Ba$_{2}$WO$_{3}$F$_{4}$ (Cc); r2SCAN+rVV10; net moment: 0.00 μB per atom
ordered In$_{0.125}$Ga$_{0.875}$N (Cm); r2SCAN+rVV10; net moment: 0.00 μB per atom
perovskite YCrO$_{3}$; r2SCAN+U+rVV10; net moment: 0.00 μB per atom
CsYZnTe3 (Cmcm); HSE06+D3; net moment: 0.00 μB per atom